First-principles data

o-Hf0.5Zr0.5O2(100)/a-Al2O3 heterostructure, mean line of the regular Zr atoms inside the orthorhombic Hf0.5Zr0.5O2 in a stack | PBEsol ΔSCF on HSE06 geometries (remark: one small model of the interface; the alloy is an ordered stand-in) | difference of the Zr 3d binding energy from that of gaseous ZrF4 (the solid's counted from the valence band maximum of orthorhombic Hf0.5Zr0.5O2, and the gas's from the vacuum level) -10.84 eV
Si, substitutional beryllium atom (Be_Si), charge state -2 | DFT-r2SCAN | direction-independent on-site spring constant k of beryllium 9.6 eV/Å²
benzaldehyde adsorbed on hydroxylated monoclinic HfO2(-111), with 2.3 terminal OH and 2.3 bridging OH per nm², undissociated, 0.76 molecules/nm² | r2SCAN+rVV10 | net QTAIM charge of the adsorbate 0.05 e | adsorption-induced vacuum level shift -0.90 eV
melt-quenched amorphous InGaZnO4 (quench rate 270 K/ps), O atom (bonded to 2 In and 1 Ga at 1.82 to 2.18 Å) (the lower in coupling of 2 such), quenched structure 3, no defects | HSE06 on r2SCAN geometries (remark: such values missed their lab check; a learned potential made the glass) | C_Q(¹⁷O) 4.80 MHz
fully strained (unrelaxed in-plane) epitaxial Pt layer on Zr(0001), 1-ML overlayer | r2SCAN+rVV10 (remark: the slab's magnetism may be an artefact) | surface work function 4.41 eV | nearest-neighbour distance between first-layer atoms and substrate Zr atoms 2.65 angstrom | unsigned Hirshfeld spin moment per atom in the outermost layer 0.00 Bohr magnetons | top-layer d-band centroid relative to the Fermi energy -2.51 eV
gas-phase reaction WH2Cp2 → WH2Cp + Cp | r2SCAN-D4//PBE0-D3(BJ) (remark: not checked against measurements; a ground state's spin is unsure) | ΔrH(298 K) 510.1 kJ mol⁻¹
gaseous SiCl2(SH)⁻, singlet, anion of: dichloro(sulfanyl)silicon | ωB97X-D3(BJ) | silicon–chlorine distance (centre to ligand) 2.196 angstrom | Si–S distance 2.228 angstrom | Cl–Si–Cl angle 96 degrees | Cl–Si–S valence angle 98 degrees
O vacancy with added S near the amorphous Al2O3/amorphous InGaZnO4 interface, d_int = 2.4 Å (in a-InGaZnO4, from interface #1) | DFT-HSE06 (remark: one site in one model; not checked against measurements) | binding energy Eb referenced to an isolated S atom, positive for a bound state, with the defect charge unchanged at +1 3.23 eV | binding energy Eb referenced to an isolated S atom, positive for a bound state, with the defect charge unchanged at 0 4.79 eV
α-quartz SiO2 (space group P3221), erbium incorporated on the silicon sublattice (Er_Si) | DFT-HSE06 (remark: this charge state isn't settled) | nearest-neighbour Er–O distance, charge state +3 2.03 angstrom | off-center displacement of Er (charge state +3) 2.01 angstrom | nearest-neighbour Er–O distance, charge state +1 2.00 angstrom | off-center displacement of Er (charge state +1) 1.56 angstrom | nearest-neighbour Er–O distance, charge state -1 2.06 angstrom | off-center displacement of Er (charge state -1) 0.24 angstrom
solid Sn(C6H11S)4 (C6H11S has SMILES [S-]C1CCCCC1), molecular crystal, space group P42/n, 2 formula units per primitive cell | rev-vdW-DF2 (remark: this method missed its lab check on differences between like compounds) | zero-point energy change on sublimation -1.6 kJ mol⁻¹
reaction Hdmap* → dmap* + H* on Cu(111), Hdmap: 1-dimethylamino-2-propanol, dmap: 1-dimethylamino-2-propoxide | rev-vdW-DF2 | O-H bond length in the transition state (breaking bond) 1.48 angstrom | ν‡ (magnitude of the imaginary frequency, fixed slab) 1055 1/cm | Q_ads^TS (Bader, net) -0.40 e | zero-point vibrational energy correction to the forward reaction barrier -0.20 eV
gas-phase conversion of TiBr4 to Ti(SiH3)Br3 via silylation by SiH4 with release of HBr | CCSD(T)//ωB97X-D3(BJ) (remark: not checked against measurements) | ΔrH(298 K) 160.8 kJ mol⁻¹
tetragonal (P42/nmc) HfO2 with La on 12.5% of the cation sites and compensating vacancies on 3.12% of the O sites, with the dopants clustered on neighbouring sites, fully relaxed Hf28La4O62 supercell | r2SCAN+rVV10 (remark: the tetragonal cell is distorted, and is tetragonal only on average) | mean Bader charge on La atoms 2.15 e | mean Bader charge on Hf atoms 2.72 e | mean Bader charge on O atoms -1.37 e
TaMoN (tantalum molybdenum nitride) (space group P4/nmm), r2SCAN-relaxed structure | r2SCAN + spin-orbit coupling + Boltzmann transport with a constant mean free path (remark: not checked against measurements; the lattice has imaginary phonons at 295 K in one or more functionals) | orbital magnetoresistance with the field perpendicular to the current (three-axis average, field × mean free path = 100 T nm) 0.75 % | orbital magnetoresistance with the field perpendicular to the current (three-axis average, field × mean free path = 1000 T nm) 30 % | orbital Δρ/ρ (B ∥ I, three-axis average, Bℓ = 100 T nm) 0.18 % | orbital Δρ/ρ (B ∥ I, three-axis average, Bℓ = 1000 T nm) 4.1 %
reaction Ru(tmm)(CO)3* + O* → Ru(tmm)(CO)2* + CO2* on Ru(10-15), tmm: trimethylenemethane | optB88-vdW//rev-vdW-DF2 (remark: this method puts whole depositions too far uphill) | reaction energy relative to isolated adsorbed species, without coadsorbate interactions 0.05 eV
ZrO2:Mg (3.12 cat%) in the monoclinic P21/c phase with compensating V_O on 1.56% of sites, epitaxially strained to the (001) plane of the polar phase at 0% biaxial strain, in its own lowest-energy orientation, single Zr31MgO63 SQS | DFT-r2SCAN (remark: not checked against measurements) | short lattice constant of the pseudocubic cell 5.070 angstrom | second-longest pseudocubic lattice parameter 5.277 angstrom | longest pseudocubic lattice parameter 5.314 angstrom
2L WS2 (3R, AbA/BcB), out-of-plane pressure of 4 GPa, stacking labeled bottom to top, anions in uppercase | HSE06 on r2SCAN+rVV10 geometries (remark: not checked against measurements) | VB splitting at K (top two bands) 115 meV | average electrostatic potential at the top-layer atoms relative to the bottom-layer atoms -97.3 mV
Mo(110) surface with a 1/2 ML (2×1) oxygen overlayer in threefold sites, N atom (bonded to 3 H, and to Mo of the surface) of intact adsorbed NH3, coverage 0.89 × 10¹⁴ cm⁻² | PBEsol ΔSCF on r2SCAN+rVV10 geometries (remark: not checked against measurements) | N 1s BE shift from N with 3 bonded H neighbors in NH3 vapor (WF of the adsorbate-free surface added) -0.15 eV
the reaction Si3H8* → SiH3SiH2SiH2* + H* on Ru/Si-terminated CsCl-type RuSi(110) | optB88-vdW//rev-vdW-DF2 (remark: the same calculation in rev-vdW-DF2 missed its lab check; an adsorbate has partly split; the surface itself rearranges; it probably has a faster way to split) | activation energy (Ea) relative to the adsorbed reactant state 0.65 eV
RP-type layered perovskite Ca2ZrO4, stress-free, space group Pbca, the ideal Ruddlesden-Popper cell's axes a ≤ b | r2SCAN+rVV10 (remark: not checked against measurements; from finite fields, so perhaps 2-3% low) | optical relative permittivity parallel to a 3.86 | ion-clamped dielectric constant along b 3.86 | c-axis electronic dielectric constant 3.80
reaction Ti(N(CH3)2)3* → Ti(N(CH3)2)2* + N(CH3)2* on Si-terminated TiSi(210) (axes b < c < a) | rev-vdW-DF2 (remark: this method puts whole depositions too far uphill) | reaction energy relative to isolated adsorbed species, without coadsorbate interactions 0.40 eV
AlFI* dissociation to AlF* + I* on the CoAl(110) surface exposing both Al and Co | RPBE//rev-vdW-DF2 (remark: this method puts whole depositions too far uphill; a bond is so stretched that an adsorbate may be little more than its pieces) | reaction energy relative to isolated adsorbed species, without coadsorbate interactions -0.18 eV
SiMe2Cl2 adsorbed on bare RuAl(110), undissociated, 1.00 molecules/nm² | rev-vdW-DF2 (remark: the same calculation in r2SCAN+rVV10 missed its lab check; at best metastable, as a reacted form is lower in r2SCAN+rVV10) | adsorption energy (negative if bound) -0.84 eV
gaseous SiH2(OMe)⁻, singlet, anion of: dihydrido(methoxo)silicon | ωB97X-D3(BJ) | zero-point vibrational energy (ZPVE) 1.520 eV | min. harmonic vib. freq. 154 1/cm | highest harmonic vibrational frequency 3006 1/cm